Computed values

With r²SCAN, we obtain for AgYSrSe3 in Cmcm a hole effective mass mh* harmonically averaged over directions of 0.478 m_0.
With MACE-MPA-0 (machine-learned potential), we obtain for InCo2PdSb in P3m1 a bulk modulus of 119 GPa.
With PBEsol, we obtain for InZnMo4C2 in P-6m2 an intrinsic resistivity at 300 K of 27 μΩ·cm.
Calculations on HfRu2Ge2 in I4/mmm with PET-OMat-S (machine-learned potential) yield an E_form of -0.3 eV atom⁻¹.
With AM05, we obtain for SnPb2SeTe2 in C2 (remark: doubtful: the gap is so narrow that the bands may be crossed or inverted) a calculated band gap of 0.1 eV.
With HSE06, we obtain for GaIn3N2SbP in Cm a calculated band gap of 0.0 eV.
Calculations on ordered Mg0.5Zn0.5O in Cmmm (3 GPa) with PBEsol (remark: without LO-TO splitting) yield a highest Γ-point phonon frequency of 619 1/cm.
With optB88-vdW, we obtain for Zn3Au2Ni in P4/mmm an atomic volume of 15 Å3/atom.